{"compound": "WS3", "space_group": "Imma", "method": "PBEsol", "mean density of states in a window of roughly ±0.4 eV centred on EF [states/eV per atom]": 0.522}